Computed values

At the r2SCAN level, Heusler Co2MnGa shows a shear modulus of 102 GPa and a Young's modulus of 261 GPa.

At the r2SCAN+rVV10 level, Ag1 Pb15 Te24 (space group P1, triclinic) shows a shear modulus of 14 GPa and a Young's modulus of 37 GPa.

According to r2SCAN, Ti4NiC2 (space group Cmcm) has a shear modulus of 116 GPa and a Young's modulus of 290 GPa.

At the r2SCAN level, Cu1 Ni1 Zr2 (space group P21/m, monoclinic) shows a shear modulus of 47 GPa and a Young's modulus of 127 GPa.